DFT results

Q: What does DFT (r2SCAN) give for an O atom (bonded to 1 In, 1 Ga and 1 Zn; 2.97 Å from the defect) at interstitial H (charge -1; as H on metal; nearest metals Zn at 1.6 Å, In at 1.9 Å, In at 3.0 Å, Zn at 3.3 Å and Zn at 3.3 Å) in non-crystalline In–Ga–Zn oxide with [In]:[Ga]:[Zn] = 2:2:1 (remark: such values missed their lab check; a learned potential made the glass; usually not the lowest form at this charge; includes a lasting rearrangement of the glass)?
A: The ¹⁷O NMR quadrupolar coupling parameter C_Q is 3.88 MHz and the quadrupole asymmetry parameter η is 0.58.

Task: estimate the transition-state theory on r²SCAN+rVV10 (no better than guessing on published processes) result for the initial uptake of bis(ethylcyclopentadienyl)ruthenium after the inhibitor 3-hexyne (100 Pa; a layer with a one-molecule gap in each cell wherever it stays) on Mo(110) (bare) versus SiOCH, represented by methylated amorphous SiO2 with 2.8 Si–CH3 and 1.4 OH per nm² (at 10 Pa precursor) (remark: this method missed its lab check on sticking probabilities; first steps on ideal surfaces, not a film's selectivity; one patch of a glass that a learned potential made; the slab may have a lower form; this approach missed its lab check on selectivity; uptake on Mo(110) is rough; uptake on SiOCH may be too high).
Answer: log10 of the Mo(110)/SiOCH uptake rate ratio at 250 °C 15.5 and log10 of the Mo(110)/SiOCH uptake rate ratio at 350 °C 12.2

Task: estimate the ωB97M-V//r²SCAN+rVV10 result for the etch step (*Si)2SiCl2 + Cl2(g) → (*Si)SiCl3 + *SiCl (Cl2 breaking the Si-Si back bond; once the site has reacted with 1 Cl2) on Cl-terminated Si(100)-(2×1), one Cl per dimer atom (simulation cell with a 1.18 nm² cross-section parallel to the surface) (remark: r2SCAN+rVV10 missed its lab check on barriers; a lower path may exist; includes the strain of a crowded layer).
Answer: activation barrier relative to the adsorbed state 0.72 eV, transition-state energy relative to the separated reactants 0.51 eV, energy barrier for the back reaction 3.41 eV and overall activation energy, taken as the largest climb from any state to a later one 0.72 eV

Q: What does transition-state theory on rev-vdW-DF2//r²SCAN+rVV10 give for the reaction O-H* + HfCl4 → O-HfCl3* + HCl at a full inhibitor layer of butyltrihydroxysilane (bound by Si(nBu)(OH)3 + H* → SiC4H11O2* + H2O; 2.8 per nm²) on amorphous SiO2 film surface with an areal OH density of 4.1/nm² (1.45 nm² slab cell, gas phase at 10 Pa) (remark: not checked against measurements; one patch of a glass that a learned potential made; the slab has a lower form; with estimated vibrations)?
A: The log10 k_fwd (k_fwd in s⁻¹, adsorbed reactant) at 250 °C is 0.6.

Q: What does r²SCAN ΔSCF give for C on O's site next to N on O's site in monoclinic HfO2 in P21/c (charge +3, on the O site with 3 Hf at 2.04 to 2.14 Å, atom: Hf with 5 O at 2.00 to 2.11 Å, 1 N at 2.33 Å and 1 C at 2.47 Å, 2.3 Å from the defect) (remark: such values missed their lab check, which had only other elements; the frozen core may make Hf's shifts 10 to 20% too large)?
A: The binding-energy shift of the Hf 4f photoemission peak from its position in the defect-free material is 0.96 eV, the Hf 4f BE shift due to initial-state effects, relative to the perfect lattice is 0.99 eV and the screening contribution to the Hf 4f binding-energy shift with respect to the pristine crystal is -0.03 eV.

Q: What does HSE06-D3(BJ)//r²SCAN+rVV10 give for the reaction N-H* + TaCl5 → N-TaCl4* + HCl on amorphous Si3N4 with 4.3 NH2 and 4.3 NH per nm² (1.16 nm² cell) (remark: r2SCAN+rVV10 missed its lab check on barriers; includes a surface proton's move; its edge-sharing tetrahedra may be unusually reactive; one patch of a glass that a learned potential made; the slab has a lower form)?
A: The activation energy from the adsorbed state is 1.04 eV.

Q: What does r²SCAN+rVV10 give for one CH4 molecule in organosilicate glass (SiCOH) with 25% of the bridging O atoms replaced by CH2 (Si32C16O48H32 supercell) (guest stationary in the most stable position of one cell, its centre 2.81 Å from the nearest atom of the empty glass, nearest guest–host pair H–H at 2.49 Å) (remark: the glass is a bond-switching model)?
A: The atoms-in-molecules (AIM) net molecular charge is 0.00 e, the internuclear distance of the longest bond in the molecule is 1.093 Å, the largest atomic displacement u_max (glass atoms only) is 0.12 Å and the glass strain energy is 0.00 eV.

Task: estimate the DD-r²SCAN result for a hydrogen interstitial neighboring a zinc antisite on the gallium site in monoclinic InGaZnO4 in P2/m, monoclinic (ordered-cation model, ground-state structure for each q) (remark: not checked against measurements).
Answer: E(1+/0) - E_VBM 0.70 eV, pressure dependence of the (+1/0) level above EV, d(ET − EV)/dP -21 meV/GPa and pressure coefficient of EC − ε(+1/0) 44 meV/GPa

Q: What does rev-vdW-DF2 give for SiCl2F2* on Si-terminated C54-TiSi2(111) (remark: this method missed its lab check)?
A: The adsorption energy E_ads (negative = bound) is -0.31 eV and the formation energy w.r.t. HF(g) + SiH4(g) + HCl(g) + H2(g) is -4.45 eV.

Q: What does scalar-relativistic r²SCAN give for the krypton–molybdenum neutral-atom pair in isolation (lowest-lying electronic state obtained)?
A: The energy of the HOMO with the atoms 1.3 Å apart is -4.12 eV, the energy of the HOMO with the atoms 1.4 Å apart is -4.48 eV, the energy of the HOMO with the atoms 1.5 Å apart is -4.23 eV, the energy of the HOMO with the atoms 1.6 Å apart is -3.98 eV, the energy of the HOMO with the atoms 1.8 Å apart is -3.55 eV and the energy of the HOMO with the atoms 2 Å apart is -3.29 eV.

Task: estimate the PBE0-D3(BJ)//ωB97X-D3(BJ) result for the gas-phase dissociative ionization e⁻ + GeH2(NMe3) → GeH2 + NMe3⁺ + 2 e⁻ (remark: not checked against measurements).
Answer: 0 K thermochemical limit for the reaction 8.77 eV

Task: estimate the ωB97M-V//ωB97X-D3(BJ) result for the gas-phase reaction e + SiOBr2 → SiOBr + Br⁺ + 2e (remark: not checked against measurements).
Answer: 0 K thermochemical limit for the reaction 15.19 eV

Q: What does r²SCAN+rVV10//rev-vdW-DF2 give for the reaction cyclo[C(CCH)CCHCHCHCH]* → cyclo[C(C)CCHCHCHCH]* + CH* on Mo(110) precovered with 10.7 O per nm² (1.12 nm² cell) (remark: not checked against measurements; the layer rearranges into a higher form than its reference, and a lower one may exist; the layer has a lower arrangement that the search missed)?
A: The ΔrE for separately adsorbed species is -0.15 eV.

Task: estimate the PBE0-D3(BJ)//ωB97X-D3(BJ) result for dissociative ionization of gas-phase ScCl2I by electron impact to give ScCl2⁺ + I + 2e⁻ (remark: not checked against measurements).
Answer: 0 K thermochemical limit for the reaction 10.78 eV

Q: What does PBE0-D3(BJ)/SMD//B3LYP-D4 with 12 explicit outer waters give for the solution-phase equilibrium H2NSO3⁻ + [Co(H2O)6]²⁺ ⇌ [Co(H2NSO3)(H2O)5]⁺ + H2O (solvent: water) (ligand, in any protonation state: sulfamate) (remark: the same calculation in ωB97M-V/SMD missed its lab check; the method's mean absolute error on like measurements is 2.2 log units)?
A: The log10 of the complex formation constant at 25 °C is 4.3.

Q: What does ωB97M-V/C-PCM//B3LYP-D4 give for the aqueous cleavage of the Si-O bond of SiF3-OSi(NH2)3 (a cluster model of silicon oxynitride) by acid hydrolysis with H3O⁺ (3 further explicit waters, etchant at 1 mol/L, associative path) (remark: this method missed its lab check; no saddle was found, so a constrained structure stands in for it)?
A: The ΔG_TS1 relative to the sum of the isolated reactants (Si–O bond making, T = 25 °C) is 0.8 kJ/mol.

Q: What does rev-vdW-DF2 give for nickel–ligand bond scission Ni(CH3N(CH3)CH2CHN(CH3)CH3)* → Ni* + CH3N(CH3)CH2CHN(CH3)CH3* on Al/Ni-terminated NiAl(110) (remark: this method puts whole depositions too far uphill)?
A: The ΔrE for separately adsorbed species is 0.43 eV.

Task: estimate the transition-state theory on rev-vdW-DF2//r²SCAN+rVV10 result for triethylaluminium adsorbed on a full inhibitor layer of aniline (bound by aniline → C6H6N* + ½ H2; 2.0 per nm²), less one molecule per cell, on clean W(110) surface (cell footprint 1.48 nm²) (remark: not checked against measurements; with estimated vibrations).
Answer: kB T² d ln k_des/dT for molecular desorption at 250 °C 2.20 eV, log10 of the rate constant for non-dissociative desorption in s⁻¹ at 150 °C -5.8, log10 of the rate constant for non-dissociative desorption in s⁻¹ at 250 °C -0.8 and log10 of the rate constant for non-dissociative desorption in s⁻¹ at 350 °C 2.6

Q: What does r²SCAN on PBEsol geometries give for Nb substituting for Ru at the basal ⟨a⟩ edge dislocation in hexagonal Ru in P6_3/mmc, hexagonal (dislocation with 1/3⟨11-20⟩ Burgers vector on the (0001) slip plane, line parallel to ⟨1-100⟩, supercell length 9.3 Å per defect along the line) (remark: this method missed its lab check in other metals)?
A: The defect–dislocation binding energy, positive for attraction is 1.26 eV.

Q: What does HSE06 ΔSCF give for a Si atom (bonded to 3 O at 1.62 to 1.64 Å and 1 Si at 2.31 Å; 1.3 Å from the defect's centre; 2.1 Å into the amorphous SiO2 from the Si/SiO2 interface at the channel's upper face) at an O vacancy (charge 0; 2.5 Å into the amorphous SiO2 from the Si/SiO2 interface at the channel's upper face) in a stack of HfO2 on Si(110) with an interfacial SiO2 layer (remark: atoms' shifts narrowly missed their lab check; one small model of the interface; the frozen core made Si's shifts 12% too large in test molecules)?
A: The Si 2p binding energy shift with respect to the same atom without the defect is -0.58 eV.

Q: What does LAK on r²SCAN geometries give for an O atom (bonded to 2 Ga and 1 Zn at 1.83 to 2.07 Å) in a-Ga-Zn-O (cation ratio Ga:Zn = 2:1) (melt-quench model no. 1, without defects) (remark: such values missed their lab check; a learned potential made the glass)?
A: The ¹⁷O NMR quadrupolar coupling parameter C_Q is 4.02 MHz.

Q: What does LAK on r²SCAN geometries give for an In atom (bonded to 5 O; 2.11 Å from the defect) at an O vacancy (charge +2; the missing O was bonded to 2 In and 1 Ga; nearest metals In at 2.1 Å, In at 2.7 Å, Ga at 3.0 Å, Ga at 3.1 Å and Ga at 3.2 Å) in a-In-Ga-O (cation ratio In:Ga = 1:1) (remark: such values missed their lab check, which had only other elements; a learned potential made the glass; includes a lasting rearrangement of the glass)?
A: The ¹¹⁵In nuclear quadrupole coupling constant (C_Q) is 277 MHz.

Task: estimate the DFT (r2SCAN) result for an O atom (bonded to 2 Ga and 1 Zn; 3.80 Å from the defect) at interstitial H (charge -1; as H on metal; nearest metals Ga at 1.5 Å, Ga at 2.7 Å, In at 2.8 Å, Ga at 3.0 Å and Ga at 3.0 Å) in non-crystalline In–Ga–Zn oxide with [In]:[Ga]:[Zn] = 1:2:1 (remark: not checked against measurements; a learned potential made the glass; usually not the lowest form at this charge; includes a lasting rearrangement of the glass; without the cell's charged background, about 0.2 eV higher per unit of positive charge; with the core hole its sign may differ).
Answer: initial-state chemical shift of the O 1s binding energy from its mean in the defect-free film 0.19 eV and initial-state ΔBE(O 1s) vs. the same atom without the defect 0.04 eV

Task: estimate the DFT (r2SCAN) result for an O vacancy holding one H in amorphous Ga-Zn oxide (Ga:Zn = 1:1) (total charge -1, r(H–Ga)₁ = 1.56 Å, r(H–Ga)₂ = 1.99 Å, r(H···O) = 2.52 Å to the nearest O) (remark: a learned potential made the glass; this method's wavenumbers just missed their lab check).
Answer: highest hydrogen mode frequency, harmonic 1856 cm^-1 and QTAIM charge of H -0.41 e